Computed values

r2SCAN+rVV10 gives the (001) facet of SiTe3 in Pnma, no. 62 (terminated by SiTe3 over SiTe3) an E_surf of 0.33 J/m^2.
DFT-r2SCAN predicts that a random alloy of Al4C2.875Si0.125 in R-3m has an atomic volume of 11.8 A^3/atom.
DFT-HSE06 predicts that Ti vacancy in CaTi2O5 in Pbam (site 4e at 0 0 0.24) (remark: further charges may be stable) has a trap level E_t − E_v (0/2-) of 1.86 eV, a trap depth E_c − E_t (0/2-) of 2.43 eV, a trap level E_t − E_v (2-/4-) of 2.08 eV and a trap depth E_c − E_t (2-/4-) of 2.21 eV.
DFT-HSE06 predicts that the (001) surface of cotunnite-type CaH2 in Pnma (ending in H over Ca, from the bulk band edges) has a CBM depth below vacuum of 1.11 eV.
DFT-HSE06 gives a pair made of As incorporated on the Si sublattice and S incorporated on the O sublattice (As_Si–S_O) in α-quartz SiO2 in P3221, no. 154 a trap level E_t − E_v (+/0) of 4.28 eV, a trap depth E_c − E_t (+/0) of 3.50 eV, a trap level E_t − E_v (0/-) of 4.30 eV and a trap depth E_c − E_t (0/-) of 3.48 eV.
r2SCAN+rVV10 with HSE06 band edges gives F on O's site in o'-P2O5 in Pnma (site 4c at 0.14 0.25 0.66) a ZPL position for hole capture by a center of charge -1 of 4.36 eV, a Franck–Condon relaxation energy on hole trapping by the -1 charge state of 1.97 eV, a ⟨ħω⟩ (h⁺ capture, initial q = -1) of 77 meV, a Huang–Rhys factor (lower bound) for hole capture in the -1 charge state of 25.6, a ΔE_b (classical, nonradiative hole capture, q = -1) of 0.72 eV and a luminescence band maximum for radiative capture of a hole by the defect with charge -1 of 2.39 eV.
DFT-r2SCAN gives B on Ge's site next to interstitial F in zinc-blende SiGe in F-43m (an ordered alloy) (remark: B_Ge–F_i can rearrange into a lower defect) a metastable trap level E_t − E_v (-/2-) of 0.33 eV.
DFT-r2SCAN gives a pair made of Ge incorporated on the Si sublattice and an O interstitial (Ge_Si–O_i) in beta-Si3N4 (remark: the host may rearrange around Ge_Si–O_i(-2); the host may rearrange around O_i(-2)) a complex binding energy for (Ge_Si–O_i)²⁻ formed from Ge_Si⁰ + O_i²⁻ (positive = bound) of 0.21 eV.
DFT-HSE06 gives Fe incorporated on the As sublattice (Fe_As) in sinnerite (Cu6As4S9) (Wyckoff position 1a (0.87, 0.29, 0.37)) a trap level E_t − E_v (-/2-) of 0.72 eV and a trap depth E_c − E_t (-/2-) of 0.39 eV.
DD-RSH-CAM gives Li on Hg's site in cinnabar (HgS) in P3221 a trap level E_t − E_v (0/-) of 1.23 eV and a trap depth E_c − E_t (0/-) of 1.13 eV.
r2SCAN+rVV10 with HSE06 band edges predicts that Sb incorporated on the Sn sublattice (Sb_Sn) in Sn2BeMgAs4 in I-4, no. 82 (Wyckoff 2b, (x, y, z) = (0, 0, 0.5)) has a spectral width of the emission at T = 300 K (h⁺ capture, initial q = 0) of 0.23 eV.
r2SCAN with HSE06 band edges predicts that an O monovacancy (V_O) in M-Nb2O5 (at fractional coordinates (0.07, 0.21, 0), position 16l) (remark: further charges may be stable; By its imaginary polar vibration the perfect crystal would distort at 0 K, and these numbers are for the undistorted form) has a trap level E_t − E_v (2+/+) of 2.84 eV, a trap depth E_c − E_t (2+/+) of 0.01 eV, a trap level E_t − E_v (+/0) of 2.85 eV and a trap depth E_c − E_t (+/0) of 0.00 eV.
DFT-r2SCAN predicts that the (001) surface of BaNiSn3 in I4mm (ending in Ni over 2 Sn) has an electron work function of 4.60 eV.
r2SCAN with HSE06 band edges predicts that a Li monovacancy (V_Li) in Nb2Li8O9 in P-1, no. 2 (crystallographic site 2i, (x, y, z) = (0.45, 0.12, 0.26)) has a number of unpaired electrons in the +2 charge state of 1, a number of unpaired electrons in the +1 charge state of 0.00, a number of unpaired electrons in the 0 charge state of 1 and a number of unpaired electrons in the -1 charge state of 0.00.
r2SCAN+U predicts that the (001) facet of TiK2F5 in Pnma, no. 62 (terminated by K over 2 F, K and 2 F, from the bulk band edges) has a CBM depth below vacuum of 0.98 eV.
DFT-r2SCAN predicts that Nb-vacancy-assisted migration of Nb-site Ag in Nb in Im-3m, no. 229 (bcc) has an energy barrier for three-dimensional migration of 0.68 eV, an energy of the highest-lying transition state in which the impurity atom moves of 0.68 eV, an activation energy for diffusion of 3.29 eV, a vacancy formation energy of 2.82 eV and a binding energy between a solute atom and a vacancy (positive if favourable) of 0.21 eV.
r2SCAN with HSE06 band edges predicts that an O monovacancy (V_O) in Al2Ca2O5 in Fmmm, no. 69 (Wyckoff site 8f, x = 0.25, y = 0.25, z = 0.25, optimal growth conditions for forming this defect) (remark: further charges may be stable) has a defect formation energy ΔH_D,q (q = +2, E_F = E_V) of -5.07 eV, a defect formation energy ΔH_D,q (q = +1, E_F = E_V) of -2.13 eV and a defect formation energy ΔH_D,q (q = 0, E_F = E_V) of 1.64 eV.
r2SCAN with HSE06 band edges gives a Mg monovacancy (V_Mg) in stannite SnMgCu2S4 (in the growth limit that most favours this defect) (remark: further charges may be stable) a defect formation energy ΔH_D,q (q = 0, E_F = E_V) of 2.25 eV, a defect formation energy ΔH_D,q (q = -1, E_F = E_V) of 2.50 eV and a defect formation energy ΔH_D,q (q = -2, E_F = E_V) of 2.98 eV.
DFT-r2SCAN predicts that the (10-10) facet of InMg3 in P63/mmc, no. 194 (terminated by 2 Mg over MgIn) has an outward relaxation of surface Mg atoms relative to the slab center of -0.01 Å.
r2SCAN with HSE06 band edges gives an Y monovacancy (V_Y) in Hf3Y4O12 in P-1, no. 2 (most favourable growth environment for this defect, position 2i, (x, y, z) = (0.11, 0.13, 0.4)) a defect formation energy ΔH_D,q (q = +1, E_F = E_V) of 3.98 eV, a defect formation energy ΔH_D,q (q = 0, E_F = E_V) of 5.16 eV, a defect formation energy ΔH_D,q (q = -2, E_F = E_V) of 8.61 eV and a defect formation energy ΔH_D,q (q = -3, E_F = E_V) of 10.48 eV.
r2SCAN+U gives the (0001) facet of ilmenite-type MnGeO3 in R-3, no. 148 (terminated by Mn over 3 O) an onset of empty surface states below the bulk CB edge of 0.16 eV and a tensile surface stress τ averaged over in-plane directions of -0.9 N/m.
r2SCAN with HSE06 band edges gives As incorporated on the O sublattice (As_O) in alpha-Al2O3 in R-3c, no. 167 (remark: further charges may be stable) a number of unpaired electrons in the +3 charge state of 0.00, a number of unpaired electrons in the +2 charge state of 1, a number of unpaired electrons in the +1 charge state of 0.00, a number of unpaired electrons in the 0 charge state of 1 and a number of unpaired electrons in the -1 charge state of 0.00.
DFT-r2SCAN predicts that the (010) facet of Pt5Ni in Cmmm, no. 65 (terminated by 2 Pt over NiPt) has an outward relaxation of surface Pt atoms relative to the slab center of -0.05 Å.
DFT-r2SCAN predicts that a neutral Fe monovacancy (V_Fe) in Al8Fe4Ho in I4/mmm, no. 139 (Fe-rich conditions) has a formation energy of 1.93 eV.